{"formula": "paraelectric LiNbO3", "sg": "R-3c", "case": "+2% uniaxial strain along [1-100]", "xc": "optB88-vdW", "remark": "doubtful", "orientationally averaged effective hole mass (harmonic average) [m_e]": 1.859}
{"formula": "ordered Ta0.5Nb0.5O2", "sg": "#47", "case": "under uniaxial strain of -2.4% in the [010] direction", "xc": "r2SCAN", "N(E) within ~0.4 eV of EF [states/eV per atom]": 0.423, "axial stress under uniaxial loading (tensile positive) [GPa]": -10.60}
{"formula": "Cu5In intermetallic", "sg": "#25", "xc": "PBEsol", "ρ [g/cm^3]": 9.082, "mean nearest-neighbor separation [Å]": 2.497, "length of lattice vector a [Å]": 2.981, "length of lattice vector b [Å]": 4.073, "cell parameter along the c axis [Å]": 13.03, "mean distance d_avg of the 12 nearest atoms from the Cu site [Å]": 2.652}
{"formula": "Pb2SnTiO6 (lead tin titanium oxide)", "sg": "#38", "xc": "r2SCANh", "computed minimum direct band gap [eV]": 3.349}